Calculated properties

Calculations on B2 NiAl [Pm-3m] (-2% uniaxial strain along [110]) with optB88-vdW (remark: without LO-TO splitting) yield a highest optical phonon frequency at Γ of 296 cm^-1.

Calculations on RbCu2VS4 [Ama2] with MACE-MPA-0 (machine-learned potential) (remark: without LO-TO splitting) yield a highest optical phonon frequency at Γ of 438 cm^-1.

Calculations on TaPt [No. 129] (biaxial ε_∥ = -3%, (100) plane) with PET-OMat-S (machine-learned potential) (remark: without LO-TO splitting) yield a highest optical phonon frequency at Γ of 186 cm^-1.

Calculations on CaPtGeSi2 [No. 107] (lattice fixed to that of CaNiGeSi2) with DFT-PBEsol (remark: without LO-TO splitting) yield a highest optical phonon frequency at Γ of 406 cm^-1.

With DFT-HSE06, we obtain for delta-Pd2Al3 (remark: without LO-TO splitting) a highest optical phonon frequency at Γ of 334 cm^-1.

With DFT-PBEsol, we obtain for La2Ni3Ge [No. 187] (biaxial ε_∥ = -1%, (0001) plane) (remark: without LO-TO splitting) a highest optical phonon frequency at Γ of 264 cm^-1.

With PET-MAD-S 1.6 (machine-learned potential), we obtain for Hf2Ge [I4/mcm] (+0.5% uniaxial strain along [110]) (remark: without LO-TO splitting) a highest optical phonon frequency at Γ of 234 cm^-1.

With DFT-PBEsol, we obtain for MoSi4C5 [No. 156] (remark: without LO-TO splitting) a highest optical phonon frequency at Γ of 855 cm^-1.

With PET-OMAD-S (machine-learned potential), we obtain for Zn3Al [No. 139] (remark: without LO-TO splitting) a highest optical phonon frequency at Γ of 246 cm^-1.

Calculations on TaAu [No. 59] with MACE-MPA-0 (machine-learned potential) (remark: doubtful: it relaxed to a cell whose proportions differ from the given one's by over 8%; without LO-TO splitting) yield a highest optical phonon frequency at Γ of 142 cm^-1.

With PBEsol+D3(BJ), we obtain for CsHg4P2As [No. 123] (remark: without LO-TO splitting) a highest optical phonon frequency at Γ of 194 cm^-1.

With DFT-HSE06, we obtain for NaLiZrSe3 [No. 12] (biaxial ε_∥ = +1.6%, (001) plane) (remark: without LO-TO splitting) a highest optical phonon frequency at Γ of 281 cm^-1.

With DFT-PBEsol, we obtain for MgH2CdO2Cl2 [P3m1] (remark: without LO-TO splitting) a highest optical phonon frequency at Γ of 3579 cm^-1.

With DFT-HSE06, we obtain for MgLiVO4 [No. 63] (external pressure of 10 GPa) (remark: without LO-TO splitting) a highest optical phonon frequency at Γ of 978 cm^-1.

With DFT-PBEsol, we obtain for In3NP2 [No. 21] (remark: without LO-TO splitting) a highest optical phonon frequency at Γ of 465 cm^-1.

Calculations on Ba2Al7Ge [No. 115] with DFT-PBEsol (remark: without LO-TO splitting) yield a highest optical phonon frequency at Γ of 346 cm^-1.

Calculations on Y3Pd2Zn [No. 123] with PET-OMat-S (machine-learned potential) (remark: without LO-TO splitting) yield a highest optical phonon frequency at Γ of 163 cm^-1.

With DFT-PBEsol, we obtain for LiK2BiBr6 [No. 146] (remark: without LO-TO splitting) a highest optical phonon frequency at Γ of 199 cm^-1.

With GFN1-xTB (tight binding), we obtain for Sn3SiGe4 [No. 25] (external pressure of 1.5 GPa) (remark: without LO-TO splitting) a highest optical phonon frequency at Γ of 363 cm^-1.

Calculations on PdCu2 [No. 12] (external pressure of 4 GPa) with EAM (force field) (remark: without LO-TO splitting) yield a highest optical phonon frequency at Γ of 262 cm^-1.

Calculations on MnCo2Al [Fm-3m] (+0.8% biaxial strain in the (001) plane) with HSE12s (remark: doubtful; without LO-TO splitting) yield a highest optical phonon frequency at Γ of 267 cm^-1.

Calculations on CrNiO3 [R-3] with DFT-HSE06 (remark: without LO-TO splitting) yield a highest optical phonon frequency at Γ of 717 cm^-1.

Calculations on InGa4P5 [No. 82] with DFT-r2SCAN (remark: without LO-TO splitting) yield a highest optical phonon frequency at Γ of 381 cm^-1.

Calculations on LaGa3Al [No. 107] with MACE-MPA-0 (machine-learned potential) (remark: without LO-TO splitting) yield a highest optical phonon frequency at Γ of 308 cm^-1.